Na replacing Mg in MgO (magnesium monoxide) (charge -1, atom: O with 5 Mg at 2.00 to 2.09 Å and 1 Na at 2.22 Å, 2.2 Å from the defect) was studied in HSE06 ΔSCF on r2SCAN geometries (remark: such values missed their lab check), where its O 1s core-electron binding energy shift (ΔCEBE) relative to the pristine lattice equals -0.81 eV. Within HSE06 ΔSCF, an O atom (bonded to 2 Si at 1.63 to 1.65 Å with an angle of 168°; 5.4 Å from the defect's centre; 0.5 Å into the amorphous Si4O5N2 from the interface) at an N vacancy (charge -1; 1.6 Å into the amorphous Si4O5N2 from the interface) in a stack of (001)Si/Si₄O₅N₂ structure (remark: atoms' shifts narrowly missed their lab check; one small model of the interface) is found to have an EB(O 1s, with defect) − EB(O 1s, same atom without defect) of -0.28 eV.